Simulation summary

Q: What does r2SCAN+U shifted to the HSE06 gap give for CsCuCrF$_{6}$ (space group Imma)?
A: The long-wavelength limit of the optical refractive index n$_{∞}$ is 1.51, the high-frequency dielectric constant ε$_{∞}$ is 2.28, the n(589 nm) is 1.52, the long-wavelength birefringence is 0.049, the optical anisotropy Δn (589 nm) is 0.054 and the V-number is 62.

Task: estimate the r2SCAN shifted to the HSE06 gap result for CrB$_{2}$O$_{6}$ (space group Ibam).
Answer: long-wavelength limit of the optical refractive index n$_{∞}$ 2.18, high-frequency dielectric constant ε$_{∞}$ 4.75, n(589 nm) 2.36, long-wavelength birefringence 0.286, optical anisotropy Δn (589 nm) 0.416 and direct absorption onset at α = 1 μm⁻¹ 2.74 eV

Task: estimate the r2SCAN+U+rVV10 shifted to the HSE06 gap result for NaMo6Cl13 (space group P-1).
Answer: long-wavelength limit of the optical refractive index n$_{∞}$ 2.36, high-frequency dielectric constant ε$_{∞}$ 5.59, n(589 nm) 2.53, long-wavelength birefringence 0.033, optical anisotropy Δn (589 nm) 0.044 and V-number 10

Q: What does r2SCAN+rVV10 shifted to the HSE06 gap give for Fr$_{2}$TlSbBr$_{6}$ (space group Fm-3m)?
A: The long-wavelength limit of the optical refractive index n$_{∞}$ is 2.31, the high-frequency dielectric constant ε$_{∞}$ is 5.35, the n(589 nm) is 2.62, the direct absorption onset at α = 1 μm⁻¹ is 1.36 eV, the calculated optical absorption onset relative to E$_{g}$ is 0.03 eV and the direct absorption onset at α = 10 μm⁻¹ is 2.27 eV.